Simulation summary

formula	space group	method	remark	NaLi₃Sr₂S₄–NaAg₃Sr₂S₄ mixing energy (Cm endmembers as reference) [meV per atom]
NaLi₂AgSr₂S₄	Cm	LDA	doubtful: it includes the strain energy of another functional's geometry	-2.942